Calculated properties

Task: estimate the DFT (r2SCAN) result for a periodically ordered alloy containing 1 Si_As per 8 As lattice sites in gallium monoarsenide (GaAs) [F-43m] (neutral Ga8As7Si supercell, space group F-43m, (111)[11-2] shear, all other stress components relaxed).
Answer: length of the most stretched Ga–As bond at 0% shear strain 2.463 Å, length of the most stretched Ga–As bond at 1.4% shear strain 2.465 Å, length of the most stretched Ga–As bond at 3.5% shear strain 2.469 Å, length of the most stretched Ga–As bond at 7% shear strain 2.475 Å, length of the most stretched Ga–As bond at 10.5% shear strain 2.485 Å and length of the most stretched Ga–As bond at 14% shear strain 2.494 Å

Task: estimate the transition-state theory with Eckart tunneling on ωB97M-V//ωB97X-D3(BJ) result for the ligand-exchange pathway from TiBr4 + GeH4 to TiHBr3 + GeH3Br in the gas phase (remark: not checked against measurements).
Answer: base-10 logarithm of the high-pressure-limit probability of reaction per collision at 100 °C -22.5, base-10 logarithm of the high-pressure-limit probability of reaction per collision at 200 °C -18.4, base-10 logarithm of the high-pressure-limit probability of reaction per collision at 300 °C -15.8 and base-10 logarithm of the high-pressure-limit probability of reaction per collision at 400 °C -13.9

Task: estimate the optB86b-vdW on r2SCAN geometries result for Cd migration by the vacancy mechanism in Ta [Im-3m] (on Ta's site, paired with a vacancy of Ta) (remark: the same calculation in r2SCAN missed its lab check on differences between solutes).
Answer: activation energy of diffusion with equilibrium vacancies 3.80 eV and diffusion activation energy at constant vacancy concentration 0.62 eV

Q: What does r2SCAN+rVV10 give for NO/α-cristobalite SiO2(101) with 4.9 Si–CH3 nm⁻² (non-dissociative adsorption, θ = 0.61 nm⁻²) (remark: at best metastable, as a reacted form is lower in r2SCAN+rVV10)?
A: The Bader net charge on the adsorbed molecule or its fragments is -0.01 e, the vacuum level shift upon adsorption is 0.00 eV and the absolute Hirshfeld spin moment of the adsorbate is 0.97 Bohr magnetons.

Q: What does r2SCAN+rVV10//rev-vdW-DF2 give for the reaction SiH3CH3* → SiH2CH3* + H* on Si-terminated Mo3Si(110) precovered with 3.7 PF3 per nm² (supercell area of 1.35 nm²) (remark: the same calculation in rev-vdW-DF2 missed its lab check on clean surfaces' barriers; the layer rearranges into a higher form than its reference, and a lower one may exist; the saddle has no imaginary mode on a rigid slab)?
A: The reaction barrier measured from the adsorbed reactant is 0.07 eV and the Ea,rev (from separately adsorbed products) is 0.16 eV.

Task: estimate the DFT (r2SCAN) result for a Ga atom (bonded to 5 O; 2.82 Å from the defect) at an O vacancy holding one H (charge +1; as H on metal; the missing O was bonded to 1 In and 2 Ga; nearest metals In at 1.6 Å, Ga at 1.9 Å, Ga at 3.2 Å, In at 3.2 Å and Ga at 3.3 Å) in amorphous In-Ga mixed oxide with a molar In-to-Ga ratio of 2:1 (remark: such values missed their lab check; a learned potential made the glass; includes a lasting rearrangement of the glass).
Answer: ⁷¹Ga quadrupolar coupling constant C_Q 16.5 MHz and EFG asymmetry parameter η 0.46

Task: estimate the DFT (r2SCAN) result for a Zn atom (bonded to 4 O; 2.73 Å from the defect) at an O vacancy holding one H (charge -1; as H on metal; the missing O was bonded to 3 In and 1 Zn; nearest metals In at 1.7 Å, Zn at 1.7 Å, In at 2.1 Å, In at 2.5 Å and Ga at 3.6 Å) in amorphous InGaZnO4 (remark: such values missed their lab check; a learned potential made the glass; it may ionize in a larger cell; metals trap two of the electrons, and in HSE06 such forms are almost never as stable as charge +1).
Answer: C_Q(⁶⁷Zn) 18.3 MHz and EFG asymmetry parameter η 0.37

Q: What does binary-encounter-Bethe (BEB) theory on Hartree-Fock orbitals with an ωB97M-V threshold give for gaseous TaCl4(hfac) (name: tetrachloro(hexafluoroacetylacetonato)tantalum) (remark: not checked against measurements)?
A: The total cross section for ionization by electron impact at 100 eV is 28.6 Å², the total cross section for ionization by electron impact at 200 eV is 24.6 Å², the total cross section for ionization by electron impact at 500 eV is 15.4 Å² and the total cross section for ionization by electron impact at 1000 eV is 9.60 Å².

Task: estimate the rev-vdW-DF2//r2SCAN+rVV10 result for the reaction CH3(g) + H* → CH4(g) (abstraction by a radical) at a surface N adatom on H-covered InN(0001) with a 2×2 N-adatom reconstruction (1.30 nm² supercell) (remark: r2SCAN+rVV10 missed its lab check on barriers; a higher saddle may lie on the way; an electron probably moves on adsorption; the barrier may be largely the molecule's release from another site; the surface has already gained unpaired spins).
Answer: activation energy from the adsorbed state 0.92 eV

Task: estimate the PBEsol on HSE06 geometries result for a vacancy on the N sublattice neighboring Y incorporated on the Al sublattice in aluminium nitride (AlN) (charge -2, spin 1/2, about Cs symmetry, nucleus: Al with 3 N at 1.93 to 1.98 Å, 2.8 Å from the atom with the most spin).
Answer: e²qQ/h of ²⁷Al -8.96 MHz and spin-up minus spin-down electron count in the atom's Voronoi cell 0.081 electrons

Q: What does r2SCAN+rVV10 give for the etch step (*N)2SiF2 + H(g) → (*N)SiF2• + *NH (H• breaking the Si-N back bond, from the N side; once the site has reacted with 1 HF; the site also has a dative bond to *NH2) on β-phase Si3N4 (0001) surface functionalized with fluorine at 6.0 atoms/nm² and NH at 6.0 groups/nm² (cell area 1.50 nm²) (remark: not checked against measurements)?
A: The pre-reaction adsorption energy (negative = favorable) is -0.06 eV, the relative energy of the product (separated reactants = 0) is 0.81 eV and the energy of reaction from isolated reactants to product at the most favorable site sampled is -0.05 eV.

Q: What does r2SCAN+rVV10 give for (001)-oriented polar orthorhombic Hf0.5Zr0.5O2 (space group Pca2_1) between short-circuited oxygen-terminated IrO2(100) electrodes (8 cation planes thick, ordered alloy, rutile IrO2 strained to fit the film, abrupt single-domain model, polarization counted from cubic fluorite, with 1/2 O removed and 1/2 F added for each outermost cation at its top interface, at the bottom electrode) (remark: this method missed its lab check; an electrode reconstructed; includes any change in the interface's bonding)?
A: The ΔΦB for electrons (P away from electrode − P toward electrode) is 2.08 eV and the effective interfacial screening length is 0.275 Å.

Q: What does r2SCAN+rVV10 give for polar orthorhombic Hf0.5Zr0.5O2 (space group Pca2_1) with 6.25% of the cations replaced by Sr and 6.25% by W (stress-free, Hf14Zr14Sr2W2O64 SQS supercell, one configuration) (remark: not checked against measurements)?
A: The B_VRH is 194 GPa and the GH is 100 GPa.

Task: estimate the RPBE//rev-vdW-DF2 result for the reaction Ni(CH2CHCH2)2* → Ni(CH2CHCH2)(CH2CHCH)* + H* on Si-terminated NiSi2(111) precovered with 5.2 CH3 per nm² (supercell area of 1.15 nm²) (remark: the reactant is unbound in this method, so this means little).
Answer: reaction barrier measured from the adsorbed reactant 1.50 eV

Q: What does r2SCAN+rVV10 give for the band of the C-H stretch of CH3 bonded to N (the higher in wavenumber of 2 such; 2 modes per cell) at the reacting site after the step SiMe3(NMe2) → SiMe3* + NMe2* on bare Rh(111) (1.0 nm² cell) (remark: the product may have lower forms)?
A: The average interatomic distance in the bonds that stretch is 1.098 Å and the Cartesian interatomic force constant along the bond is 28.4 eV/Å².

Q: What does RPBE//r2SCAN+rVV10 give for the reaction 1/2 H2(g) → H(surface) on initially bare Mo(100), after adsorbing 15.2 H per nm² (0.79 nm² cell) (remark: r2SCAN+rVV10 missed its lab check; r2SCAN+rVV10's magnetism here may be an artefact)?
A: The integral reaction energy at this coverage, averaged from zero coverage is -0.48 eV and the mean reaction energy between 10.1 nm⁻² and this coverage is -0.44 eV.

Q: What does hybrid DFT (HSE06) give for C incorporated on the N sublattice neighboring C incorporated on the N sublattice in c-boron nitride (charge -1, spin 1/2, about C2v symmetry, nucleus: N with 4 B at 1.56 to 1.59 Å, 2.58 Å from the atom with the most spin, mean of 2 alike)?
A: The ¹⁴N Fermi contact hyperfine constant is 7.14 MHz, the nitrogen-14 anisotropic hyperfine parameter (A∥ − a)/2 is 2.15 MHz, the ¹⁴N quadrupole coupling constant e²qQ/h is 0.19 MHz, the EFG asymmetry parameter η is 0.27, the spin-up minus spin-down electron count in the atom's Voronoi cell is 0.034 electrons and the s-orbital spin population in the atom's PAW sphere is 0.003 electrons.

Q: What does detailed balance with unit sticking on r2SCAN+rVV10//rev-vdW-DF2 give for Ni(PF3)4 adsorbed on Al-terminated Ni2Al3(10-11) (remark: the same calculation in rev-vdW-DF2 missed its lab check on binding energies)?
A: The common logarithm of the desorption rate coefficient k_des in s⁻¹ at 200 °C is 11.5, the common logarithm of the desorption rate coefficient k_des in s⁻¹ at 300 °C is 12.3 and the common logarithm of the desorption rate coefficient k_des in s⁻¹ at 400 °C is 12.9.

Task: estimate the r2SCAN on HSE06 geometries result for Bi on Zr's site in monoclinic ZrO2 [P21/c] (charge 0, spin 1/2, about C1 symmetry, nucleus: O with 2 Zr at 2.03 to 2.14 Å and 1 Bi at 2.13 Å, 2.13 Å from the atom with the most spin) (remark: this charge is never the stable one; in a test radical the isotropic part was over 25% off the all-electron value).
Answer: ¹⁷O Fermi contact term -43.6 MHz and ¹⁷O anisotropic HFCC A_aniso (A∥ = A_iso + 2A_aniso) -18.9 MHz

Q: What does PBEsol on HSE06 geometries give for F incorporated on the N sublattice neighboring B incorporated on the Ga sublattice in gallium mononitride (GaN) (charge +1, spin 1/2, about C1 symmetry, nucleus: Ga with 4 N at 1.93 to 1.96 Å, 3.15 Å from the atom with the most spin) (remark: this charge is never the stable one; the isotropic part lacks core polarization)?
A: The Fermi contact term for ⁶⁹Ga is 98.9 MHz and the anisotropic part (A∥ − a_iso)/2 of the ⁶⁹Ga hyperfine interaction is 3.08 MHz.

Q: What does a collision-limit estimate on PBE0-D3(BJ) give for the gas-phase reaction Hf(NH2)(OMe)3 → Hf(OMe)3 + NH2 (remark: not checked against measurements)?
A: The maximum possible log10 k∞ at 200 °C, k∞ in s⁻¹ is -27.4, the maximum possible log10 k∞ at 300 °C, k∞ in s⁻¹ is -19.4 and the maximum possible log10 k∞ at 400 °C, k∞ in s⁻¹ is -13.8.

Task: estimate the PBEsol on HSE06 geometries result for an interstitial Cu atom neighboring N incorporated on the O sublattice in sapphire (aluminum(III) oxide) (charge +1, spin 1/2, about C1 symmetry, nucleus: Al with 5 O at 1.83 to 2.12 Å and 1 N at 1.88 Å, 2.8 Å from the atom with the most spin).
Answer: e²qQ/h of ²⁷Al -8.03 MHz and spin-up minus spin-down electron count in the atom's Voronoi cell 0.001 electrons

Task: estimate the r2SCAN+rVV10 result for the reaction HF(g) → HF(surface, split or whole) on restructured pre-fluorinated monoclinic HfO2(-111) carrying F, following adsorption of 3.1 HF molecules per nm² (1.31 nm² supercell) (remark: not checked against measurements; a rebuilt layer, which a real surface needn't reach).
Answer: integral reaction energy at this coverage, averaged from zero coverage -1.38 eV and mean reaction energy between 1.5 nm⁻² and this coverage -1.40 eV

Q: What does DFT (PBEsol) give for As randomly substituted for Cu in copper (Cu) [Fm-3m] (defect-to-lattice-site ratio 2.9:100)?
A: The volumetric mass density is 9.27 g cm⁻³ and the relative volume difference from the pristine crystal with the same number of sites (uncertain by 0.5 percentage points or more) is 1.6 %.

Q: What does HISS give for interstitial H in amorphous In-Ga oxide (In:Ga = 1:2) (180-atom sample no. 1, Fermi level at the conduction band minimum, against ½H2) (remark: a learned potential made the glass; the activation energy is too high, to judge by measurements)?
A: The ΔEf(min) + ΔEm(long-range) for charge state +1 is 0.86 eV.

Q: What does LDA on PBEsol geometries give for In randomly substituted for Ir in iridium (Ir) [Fm-3m] (defect-to-lattice-site ratio 12.0:100)?
A: The electronic density of states at the Fermi energy, N(EF) is 0.91 states/(eV atom).

Q: What does DFT (r2SCAN) give for Ni incorporated on the Nb sublattice in niobium trialuminide (NbAl3) [I4/mmm] (element-rich limits at μi = μi(pure element) or where a vacancy formation energy reaches zero, other compounds neglected) (remark: not checked against measurements)?
A: The Ni impurity formation energy in the Nb-rich limit, referenced to bulk Ni is 1.65 eV and the Ni impurity formation energy in the Al-rich limit, referenced to bulk Ni is -0.27 eV.

Task: estimate the DFT (r2SCAN) result for a Zn atom (bonded to 4 O; 3.28 Å from the defect) at interstitial H (charge -1; as H on metal; nearest metals Ga at 1.7 Å, In at 1.9 Å, Ga at 2.8 Å, Ga at 3.0 Å and Ga at 3.0 Å) in amorphous mixed oxide of indium, gallium and zinc in the atomic proportions 2:3:1 (remark: not checked against measurements; a learned potential made the glass; usually not the lowest form at this charge; without the cell's charged background, about 0.2 eV higher per unit of positive charge; with the core hole its sign may differ).
Answer: initial-state zinc 1s core-electron binding energy minus its mean value in the film without defects -0.14 eV and initial-state ΔBE(Zn 1s) vs. the same atom without the defect 0.04 eV

Q: What does ωB97M-V/SMD//B3LYP-D4 give for aqueous-phase acid hydrolysis by H3O⁺ of the Si–O linkage in hafnium silicate modeled as the cluster SiF3-OHf(OH)3 (associative attack at 1 molar etchant, with 3 more water molecules included explicitly) (remark: this method missed its lab check; the metal has fewer neighbors than in many solids, so may react far more easily than its film; the metal may hold too few waters; forms with a further bridge, which can be much lower, were left out)?
A: The gas-phase electronic contribution to the activation free energy at 25 °C is 174.3 kJ mol⁻¹, the implicit solvation contribution to the free energy barrier at 25 °C is -123.6 kJ mol⁻¹, the zero-point correction to the Gibbs free energy barrier at 25 °C is -9.9 kJ mol⁻¹, the thermal enthalpy correction to ΔG‡ (excluding ZPE) at 25 °C is -4.2 kJ mol⁻¹ and the −TΔS‡ at 25 °C is 9.0 kJ mol⁻¹.

Q: What does DFT (r2SCAN) give for P-site-doped GaP (F-43m) with 7.7×10²⁰ C atoms per cm³ (3.12% of that sublattice) (non-SOC calculation, ordered array of neutral impurities, host at its undoped r2SCAN lattice constants) (remark: the same calculation in HSE06 missed its lab check)?
A: The calculated carrier-induced bandgap shift at matched hole density (undoped host, uniform neutralising background) is 0.024 eV, the optical effective mass of the undoped host with the same number of holes in a jellium background is 0.458 m0 and the bare plasma frequency ωp of the pristine host at equal hole density in a uniform neutralising background is 1.52 eV.

Q: What does r2SCAN on r2SCAN+rVV10 geometries give for a Ti atom (in C9H21O3Ti; bonded to 3 O, and to O of the surface) of the adsorbed product of the step O-H* + Ti(OiPr)4 → O-Ti(OiPr)3* + iPrOH on OH/H-terminated Ge(100)-(2×1) (one of each per dimer, all OH on the same side of the dimer row) (coverage 0.78 × 10¹⁴ cm⁻²) (remark: the product may have lower forms; less sure, as electrons probably drifted into a level that the hole pulls down)?
A: The final-state Bader charge of Ti, including the core-hole charge is 1.99 e and the increase in the adsorbate's Bader electron population with the core hole (an overestimate of the charge transfer) is 0.47.

Q: What does transition-state theory on HSE06//r2SCAN+rVV10 with r2SCAN+rVV10's prefactor give for Ga on 1L 1T-PtSe2 (one adsorbed atom) (remark: the same calculation in r2SCAN+rVV10 missed its lab check on barriers; the program warned about an electronic state; may depend on the cell and k-mesh)?
A: The rate constant k_hop(25 °C) per path, easiest direction is 5.8e+09 s⁻¹, the rate constant k_hop(100 °C) per path, easiest direction is 2e+10 s⁻¹ and the rate constant k_hop(250 °C) per path, easiest direction is 7.9e+10 s⁻¹.